GaAlN2 (P3m1), (0001) in-plane biaxial strain of -1.6%
functional: PET-OMAD-S (machine-learned potential)
lowest Γ-point phonon frequency excluding acoustic modes (imaginary reported as negative): 170.2 cm-1

HgCl2, free-standing 2D crystal
functional: DFT (r2SCAN)
E_vac − E_CBM: 5.09 eV

Sr2TiSnO6 (Fm-3m), -2% biaxial strain in the (001) plane
functional: DFT (PBEsol)
remark: doubtful
hole conductivity effective mass (directional harmonic mean): 1.087 m_e

Fe5Co3 (Cmmm)
functional: DFT (PBE)
density of states N(E) averaged over approximately E_F ± 0.2 eV: 0.723 states/eV per atom
spin polarisation near the Fermi level: -48.94 %
maximum local spin moment: 2.621 Bohr magnetons

HfZrTi2O8 (Pm), -2% uniaxial strain parallel to [001]
functional: MACE-MPA-0+D3(BJ) (machine-learned potential)
V/N: 19.1 A^3/atom

rutile TiO2 (P42/mnm), at 5 GPa
functional: HSEsol
theoretical bandgap: 3.24 eV
measured: TiO2 (rutile, P42/mnm) at ambient pressure: band gap = 3.0 eV (bulk)

Y3Pt2Ga9 (Immm), (100) in-plane biaxial strain of -0.5%
functional: DFT (PBEsol)
density of states N(E) averaged over approximately E_F ± 0.4 eV: 0.329 states/eV per atom

YSc2Al2N5 (R3m)
functional: MACE-MPA-0+D3(BJ) (machine-learned potential)
B_0: 211 GPa